Simulation summary

When a (110)-oriented surface of SrMgLaIn (P4mm) (8.4 Å thick) is calculated with r²SCAN, the surface energy is 0.65 J/m2.
We ran r²SCAN on ordered Sc₀.₂In₀.₄Al₀.₄N (Imm2) and found that its lattice constant a is 3.322 Å, its lattice constant b is 17.10 Å and its lattice constant c is 4.602 Å.
When P_Sb in Ga₅AlAs₅Sb (Cm) (1/4 substitution) is calculated with HSE06, the calculated widest gap near the Fermi level is 1.426 eV and the calculated gap between filled and empty levels is 1.426 eV.
When a (001)-oriented surface of Sr₂Au (Pnnm) (11.2 Å thick) is calculated with MS-PBEl, the work function is 2.59 eV.